Computed values

(0001) surface of β-Si3N4 covered by 6.0 NH2 and 6.0 NH per nm², reaction N-MoCl4* + NH3 + NH3 → N-MoCl3(NH2)* + NH3·HCl (co-reactant's ligand exchange; following N-H* + MoCl5 → N-MoCl4* + HCl; the grafted Mo is bonded to one N of the surface; one surface proton has also moved), 1.50 nm² slab cell / ωB97M-V//r2SCAN+rVV10 (remark: r2SCAN+rVV10 missed its lab check on barriers; the saddle may be that of another motion) / energy barrier measured from the adsorbed state: 1.01 eV / saddle-point energy relative to the separated reactants: -0.34 eV / reverse barrier from an intermediate: 0.47 eV
amorphous Ta2O5 with 4.7 OH/nm², reaction O-H* + Ti(OiPr)4 → O-Ti(OiPr)3* + iPrOH (first ligand exchange), 1.27 nm² slab cell / ωB97M-V//r2SCAN+rVV10 (remark: r2SCAN+rVV10 missed its lab check on barriers; one patch of a glass that a learned potential made) / energy barrier measured from the adsorbed state: 0.82 eV / saddle-point energy relative to the separated reactants: -1.58 eV / E_a,rev (from adsorbed products): 0.55 eV / overall reaction barrier, maximum energy rise from any state to a subsequent state, including product desorption: 1.25 eV
α-quartz SiO2(10-10) with 7.6 vicinal silanols per nm², etch step (*O)3SiF + HF(g) + H2O(g) → (*O)2SiF2 + *OH + H2O(g) (HF breaking the Si-O back bond, with H2O as the proton's relay), 1.31 nm² cell / ωB97M-V//r2SCAN+rVV10 (remark: r2SCAN+rVV10 missed its lab check on barriers; a higher saddle may lie on the way; a lower path may exist; the reference surface relaxed to a lower form) / energy barrier from the adsorbed state: 1.69 eV / transition-state energy vs. reactants at infinite separation: 0.43 eV / reverse activation barrier relative to the adsorbed products: 0.81 eV
hydroxylated MgO(111), with 13.1 bridging OH per nm², reaction O-H* + MgCp2 → O-Mg(C5H5)* + CpH (first ligand exchange), 0.91 nm² cell / HSE06-D3(BJ)//r2SCAN+rVV10 (remark: r2SCAN+rVV10 missed its lab check on barriers; a higher saddle may lie on the way; crowded by its periodic images) / energy barrier measured from the adsorbed state: 0.99 eV / saddle-point energy relative to the separated reactants: -0.97 eV / E_a,rev (from adsorbed products): 0.55 eV / overall reaction barrier, maximum energy rise from any state to a subsequent state, including product desorption: 0.99 eV
otherwise H-covered Si(001)-2×1, reaction SbH3(g) → SbH2* + H* (dissociative adsorption) at the two atoms of one dimer (bare Si and bare Si), 2.36 nm² cell / HSE06-D3(BJ)//r2SCAN+rVV10 with a ωB97M-V cluster correction (remark: r2SCAN+rVV10 missed its lab check on barriers) / energy barrier measured from the adsorbed state: 0.61 eV / saddle-point energy relative to the separated reactants: -0.27 eV / activation energy for the back reaction: 2.59 eV
Mo (110), bare, reaction WF6 → WF5* + F*, lateral cell area: 1.12 nm² / RPBE//r2SCAN+rVV10 (remark: r2SCAN+rVV10 missed its lab check on barriers; a higher saddle may lie on the way; a lower path may exist; the adsorbed molecule has a nearly broken bond) / reaction barrier from the adsorbed state: 0.46 eV
W(110) + 0.9 Cl nm⁻² (terrace), etch step *WCl + *Cl → WCl2(g) (the W is an adatom, and takes Cl from the terrace), lateral cell area of 1.13 nm² / RPBE//r2SCAN+rVV10 (remark: not checked against measurements; a higher saddle may lie on the way) / activation energy barrier: 0.93 eV / reverse activation barrier relative to the adsorbed products: 0.87 eV
amorphous TiO2 with 4.1 OH per nm², reaction C4H9S* → C4H8 + S* + H* at a full inhibitor layer of butanethiol (bound by BuSH + OH* → C4H9S* + H2O; 2.7 per nm²), 1.46 nm² cell / optB88-vdW//r2SCAN+rVV10 (remark: r2SCAN+rVV10 missed its lab check on layers' densities and losses; one patch of a glass that a learned potential made) / activation energy E_a: 2.00 eV
amorphous-phase HfO2, θ(F) = 6.7 nm⁻², ligand transfer F* + BCl3 → Cl* + BFCl2, which hands Cl to a top Hf atom (originally bonded to 5 F and 1 O), lateral cell area of 1.19 nm² / rev-vdW-DF2//r2SCAN+rVV10 (remark: r2SCAN+rVV10 missed its lab check on barriers; a higher saddle may lie on the way; a lower path may exist; much of the barrier may be the way back from a partly reacted state; one patch of a glass that a learned potential made; the barrier may be largely the molecule's release from another site; the surface is metastable, as it has a lower form) / energy barrier from the adsorbed state: 1.06 eV / transition-state energy vs. reactants at infinite separation: 0.00 eV / reverse activation barrier relative to the adsorbed products: 0.56 eV
4H-SiC(11-20) with all other sites capped by H, reaction BH2* → BH* + H* (decomposition of an adsorbed fragment; the group's H moves to a surface C atom that is bonded to its site) at two bonded surface atoms (Si-BH2 and bare C), 1.07 nm² slab cell / r2SCAN+rVV10 (remark: this method missed its lab check on barriers; other bonds change too; the surface rearranged as it relaxed) / reaction barrier referenced to the starting point of the path: 1.92 eV / activation energy for the back reaction: 1.04 eV
clean (110) surface of GaAs, reaction Zn (adatom) + Ga (top layer) → Zn (top layer) + Ga (adatom) (an adatom's exchange into the top layer), 1.35 nm² slab cell / HSE06-D3(BJ)//r2SCAN+rVV10 (remark: not checked against measurements) / barrier height: 1.17 eV / activation energy for the back reaction: 1.02 eV
Cl-terminated Si(001)-(2×1) under +3.0% biaxial strain, reaction Ge (second layer) + Si (top layer) → Ge (top layer) + Si (second layer) (direct exchange between the top two layers; the two bonded atoms swap places directly, with no adatom or vacancy to help), 2.51 nm² slab cell / HSE06-D3(BJ)//r2SCAN+rVV10 (remark: not checked against measurements) / barrier height: 3.68 eV / activation energy for the back reaction: 3.34 eV
fluorine-functionalized amorphous Al2O3 at a coverage of 7.2 F/nm², reaction F* + SiMe3(NMe2) → NMe2* + SiMe3F (SiMe3(NMe2) = (dimethylamino)trimethylsilane), lateral cell area: 1.11 nm² / rev-vdW-DF2//r2SCAN+rVV10 (remark: r2SCAN+rVV10 missed its lab check on barriers; one patch of a glass that a learned potential made; other bonds change too; the slab has a lower form) / reaction barrier from the adsorbed state: 1.80 eV / E_TS − E(separated reactants): 0.03 eV
2×1-reconstructed Ge(001), otherwise H-terminated, reaction Si4H10(g) → Si2H5* + Si2H5* (dissociative adsorption) at the two atoms of one dimer (bare Ge and bare Ge), 2.56 nm² slab cell / HSE06-D3(BJ)//r2SCAN+rVV10 (remark: r2SCAN+rVV10 missed its lab check on barriers) / energy barrier measured from the adsorbed state: 0.25 eV / saddle-point energy relative to the separated reactants: -0.67 eV / activation energy for the back reaction: 1.98 eV / overall energy barrier (largest rise from any state to a later one): 0.25 eV
GaAs(110), with one OH on each top Ga and one H on each top As, etch step *Ga + *AsH2 + HF(g) → *Ga-F + AsH3(g) (HF turning AsH2 into AsH3; once the site has reacted with 1 HF), lateral cell area of 1.35 nm² / ωB97M-V//r2SCAN+rVV10 (remark: not checked against measurements; a higher saddle may lie on the way; a lower path may exist; a surface atom is also pulled from its site; the saddle covers only a later part of the step; the surface is metastable, as it has a lower form) / energy barrier from the adsorbed state: 1.33 eV / transition-state energy vs. reactants at infinite separation: 0.49 eV
GaN(0001), with three Cl for every four top Ga atoms, etch step *GaCl + *N + HF(g) + HF(g) → *GaCl-F + *N-H + HF(g) (HF splitting its H-F bond over GaCl and N, with a second HF as the proton's relay), at a site where one N atom starts bonded to Ga at 1.93, Ga at 1.94, Ga at 1.95, Ga at 1.98 Å, 1.05 nm² cell / HSE06-D3(BJ)//r2SCAN+rVV10 (remark: not checked against measurements; a higher saddle may lie on the way; other bonds change too; the polar slab has an unscreened field; the saddle covers only a later part of the step) / energy barrier from the adsorbed state: 1.88 eV / transition-state energy vs. reactants at infinite separation: 0.99 eV / overall activation energy with desorption included, taken as the largest climb from any state to a later one: 1.88 eV
(111) surface of diamond covered with hydrogen except at the reaction site, reaction H(g) + CH3* → CH2* + H2(g) (abstraction by a radical) at a surface C atom, H bonded to a neighbouring C, A = 0.88 nm² per cell / r2SCAN+rVV10 (remark: this method missed its lab check on barriers) / energy barrier measured from the adsorbed state: 0.32 eV / saddle-point energy relative to the separated reactants: 0.21 eV / E_a,rev (from adsorbed products): 0.59 eV / overall reaction barrier, maximum energy rise from any state to a subsequent state, including product desorption: 0.32 eV
a-Si:H (10% H, H12Si108 cell), reaction Si-Si + H2O → Si-OH + H-Si of one molecule with one Si-Si bond, attack on Si bonded to 4 Si at one representative 2.37 Å bond, displacing Si bonded to 4 Si at 90°, 96° and 116° to the breaking bond / rev-vdW-DF2 on r2SCAN+rVV10 geometries (remark: barely checked against measurements; a learned potential made the glass; probably about 0.2 eV too low, to judge by coupled cluster on molecules; the highest of 2 saddles; a higher saddle may lie on the way) / activation energy E_a from the lowest-energy pre-reaction state at the bond: 1.18 eV
Cu2O(100) with 5.6 bridging OH per nm² (a model of copper's native oxide), reaction WF6 → WF5* + F* (with one of the surface's OH pulled off it and onto the W in the product's settled form, so that the unit has no bond to the surface), 1.43 nm² cell / r2SCAN+rVV10 (remark: this method missed its lab check on barriers; a lower path may exist) / reaction barrier from the adsorbed state: 0.72 eV / E_TS − E(separated reactants): -0.12 eV
bare TiN(100) surface, reaction MoCl5 → MoCl4* + Cl* at a full inhibitor layer of thiophene (bound by thiophene → C4H3S* + ½ H2; 3.9 per nm²), less one molecule per cell,, lateral cell area: 1.78 nm² / rev-vdW-DF2//r2SCAN+rVV10 (remark: not checked against measurements) / reaction barrier from the adsorbed state: 0.40 eV
amorphous MgAl2O4, reaction Mg-O + H2O → Mg-OH + H-O of one molecule with one Mg-O bond, at the bond with the lowest transition state found / PBE0-D3(BJ) on r2SCAN+rVV10 geometries (remark: barely checked against measurements; a learned potential made the glass; probably about 0.2 eV too low, to judge by coupled cluster on molecules; the search is unsure in glasses with a metal; the molecule may have easier ways to react) / activation energy E_a from the lowest-energy pre-reaction state at the bond: 0.04 eV
disordered RuO2 layer on Ru(0001), with 3.8 OH per nm² (a model of ruthenium's native oxide), reaction OH* + BuSH → SBu* + H2O (BuSH = butanethiol), 1.57 nm² cell / r2SCAN+rVV10 (remark: this method missed its lab check on barriers; one patch of a glass that a learned potential made) / reaction barrier from the adsorbed state: 0.93 eV / E_TS − E(separated reactants): -0.82 eV
bare Ru(0001) facet, reaction HfCl4 → HfCl3* + Cl* (dissociative adsorption), 1.01 nm² slab cell / r2SCAN+rVV10 (remark: this method missed its lab check on barriers) / energy barrier measured from the adsorbed state: 0.05 eV / saddle-point energy relative to the separated reactants: -2.87 eV / activation energy for the back reaction: 0.03 eV
H-containing amorphous SiBCN (8 at.% H, simulated as Si28B24N54C8H10), reaction B-C + H2O → B-OH + H-C of one molecule with one B-C bond, for the bond with the lowest-energy transition state found / r2SCAN+rVV10 (remark: barely checked against measurements; the glass is a bond-switching model; this glass's gap and easiest reactions may be those of defects; probably about 0.2 eV too low, to judge by coupled cluster on molecules; the molecule may have easier ways to react) / activation energy E_a from the lowest-energy pre-reaction state at the bond: 0.99 eV